YLu3S3O4 in Amm2; SCAN (remark: doubtful: it includes the strain energy of another functional's geometry); excess enthalpy over a mechanical mixture of Amm2 Y4S3O4 and Amm2 Lu4S3O4 7.017 meV/atom